[LAK] PtPdNi₂Si₂ (space group P4mm, no. 99), ε_[001] = +0.8%, uniaxial: density of states within about 0.2 eV of the Fermi level = 0.172 states/eV per atom, energy relative to the unstrained cell = 0.934 meV/atom, uniaxial stress, positive in tension = 2.128 GPa
[BEEF-vdW] Ir₂CoNi (space group I-4m2, no. 119): density of states within about 0.2 eV of the Fermi level = 1.358 states/eV per atom, mean Fermi velocity = 3.004 10⁵ m/s
[LDA] Cu₃AgIn (space group Cm, no. 8), P = 10 GPa: density of states within about 0.2 eV of the Fermi level = 0.261 states/eV per atom
[HSE12] CaMg2Pt3 (space group P4/mmm), on the lattice of CaMg2Au3: density of states within about 0.2 eV of the Fermi level = 0.282 states/eV per atom
[HSE06] WRh (space group Pmma), +2.4% biaxial strain in the (010) plane: density of states within about 0.2 eV of the Fermi level = 0.621 states/eV per atom, mean Fermi velocity = 5.893 10⁵ m/s, energy relative to the unstrained cell = 34.21 meV/atom, mean in-plane stress, positive in tension = 14.92 GPa
[WC] SrAuO₂ (space group P4/mmm, no. 123): density of states within about 0.2 eV of the Fermi level = 0.121 states/eV per atom
[PBEsol] MnCo4Tl2In (space group Pmmm) (remark: doubtful): density of states within about 0.2 eV of the Fermi level = 0.873 states/eV per atom, spin polarisation near the Fermi level = -3.28 %
[r²SCAN] RbTaF3 (space group Pm-3m), -1.5% biaxial strain in the (001) plane: density of states within about 0.2 eV of the Fermi level = 1.061 states/eV per atom, mean in-plane stress, positive in tension = -1.904 GPa
[PBEsol] MgAu₂ZnAl (space group P3m1, no. 156): density of states within about 0.2 eV of the Fermi level = 0.256 states/eV per atom
[PBEsol] MgSc₂Pd₃ (space group P4/mmm, no. 123), P = 10 GPa (remark: doubtful): density of states within about 0.2 eV of the Fermi level = 0.474 states/eV per atom
[r²SCAN] Li2AgSn (space group F-43m): density of states within about 0.2 eV of the Fermi level = 0.259 states/eV per atom, mean Fermi velocity = 10.36 10⁵ m/s
[MS0] SrNi₂Ga₃ (space group P6/mmm, no. 191): density of states within about 0.2 eV of the Fermi level = 0.715 states/eV per atom
[r²SCAN] CoPt₄Ni (space group P4/mmm, no. 123): density of states within about 0.2 eV of the Fermi level = 0.781 states/eV per atom, spin polarisation near the Fermi level = -53.44 %, shear modulus (Hill average) = 100.8 GPa, Young's modulus (Hill average) = 265.9 GPa, elastic constant C11 = 446.6 GPa, elastic constant C12 = 126.7 GPa
[PBEsol] CoPd5 (space group P-62m), +2.25% biaxial strain in the (10-10) plane: density of states within about 0.2 eV of the Fermi level = 1.408 states/eV per atom, spin polarisation near the Fermi level = -69.01 %, largest spin moment on one atom = 2.240 μB, energy relative to the unstrained cell = 13.35 meV/atom, mean in-plane stress, positive in tension = 6.745 GPa
[r2SCAN+D3(BJ)] InGa3NAs3 (space group Pm), +1% biaxial strain in the (010) plane: density of states within about 0.2 eV of the Fermi level = 0.037 states/eV per atom, energy relative to the unstrained cell = 2.339 meV/atom, mean in-plane stress, positive in tension = 1.815 GPa
[HSE06] Rh2CdHg3 (space group Cmmm): density of states within about 0.2 eV of the Fermi level = 0.258 states/eV per atom
[mBEEF] SnCdS₂ (space group P4/mmm, no. 123): density of states within about 0.2 eV of the Fermi level = 0.147 states/eV per atom
[optB88-vdW] ZrHfMo (space group I4mm, no. 107): density of states within about 0.2 eV of the Fermi level = 1.516 states/eV per atom, mean Fermi velocity = 2.929 10⁵ m/s
[SCAN+rVV10] Sr2PtCu (space group R3m): density of states within about 0.2 eV of the Fermi level = 0.692 states/eV per atom, mean Fermi velocity = 4.306 10⁵ m/s
[SCAN+rVV10] RbCoF₆ (space group R-3m, no. 166), same cell size and shape as RbIrF₆: density of states within about 0.2 eV of the Fermi level = 0.903 states/eV per atom, spin polarisation near the Fermi level = -100 %, largest spin moment on one atom = 1.274 μB
[HSE06] KNaGa₂Si₂ (space group P4mm, no. 99), same cell size and shape as KNaAl₂Si₂ (remark: doubtful): density of states within about 0.2 eV of the Fermi level = 0.077 states/eV per atom
[r²SCAN] hexagonal MoP, biaxial ε∥ = +0.5%, (0001) plane: density of states within about 0.2 eV of the Fermi level = 0.389 states/eV per atom, mean Fermi velocity = 6.194 10⁵ m/s, Drude plasma energy (mean over directions) = 5.438 eV, Drude plasma energy (in the basal plane) = 5.153 eV, Drude plasma energy (along c) = 5.966 eV, resistivity times mean free path, ρλ (mean over directions) = 11.47 10⁻¹⁶ Ω m²
[PBEsol] VRh (space group Cmmm, no. 65), ε_[001] = +1.6%, uniaxial: density of states within about 0.2 eV of the Fermi level = 0.822 states/eV per atom, mean Fermi velocity = 2.611 10⁵ m/s, energy relative to the unstrained cell = 3.394 meV/atom, uniaxial stress, positive in tension = 5.102 GPa
[WC] NbRh2Cu (space group P4/mmm), on the lattice of ZrRh2Cu: density of states within about 0.2 eV of the Fermi level = 0.278 states/eV per atom, mean Fermi velocity = 4.631 10⁵ m/s
[HSE06] Zr2C (space group P42/mnm): density of states within about 0.2 eV of the Fermi level = 0.501 states/eV per atom
[PBEsol+D3(BJ)] Cu₅Ge (space group Cmmm, no. 65): density of states within about 0.2 eV of the Fermi level = 0.307 states/eV per atom
[optB88-vdW] Y2CuAgC (space group P4/mmm): density of states within about 0.2 eV of the Fermi level = 0.730 states/eV per atom
[r²SCAN] HfTiOS (space group P-3m1, no. 164): density of states within about 0.2 eV of the Fermi level = 0.558 states/eV per atom
[PBEsol] AgAsSe (space group P-3m1, no. 164), same cell size and shape as CuAsSe: density of states within about 0.2 eV of the Fermi level = 0.343 states/eV per atom, Drude plasma energy (mean over directions) = 3.549 eV, Drude plasma energy (in the basal plane) = 3.982 eV, Drude plasma energy (along c) = 2.465 eV, resistivity times mean free path, ρλ (mean over directions) = 22.53 10⁻¹⁶ Ω m², resistivity times mean free path, ρλ (in the basal plane) = 18.18 10⁻¹⁶ Ω m²
[PBEsol] Ti₂Pt₂Ni₂InAl (space group P-4m2, no. 115): density of states within about 0.2 eV of the Fermi level = 0.793 states/eV per atom, shear modulus (Hill average) = 38.44 GPa, Young's modulus (Hill average) = 107.8 GPa, elastic constant C11 = 264.7 GPa, elastic constant C12 = 103.3 GPa, elastic constant C13 = 174.0 GPa
[OFR2] Cu₃Sn (space group I4/mmm, no. 139): density of states within about 0.2 eV of the Fermi level = 0.234 states/eV per atom, mean Fermi velocity = 9.880 10⁵ m/s
[MGGAC] AuGaSSe (space group R3m, no. 160), same cell size and shape as InGaSSe: density of states within about 0.2 eV of the Fermi level = 0.575 states/eV per atom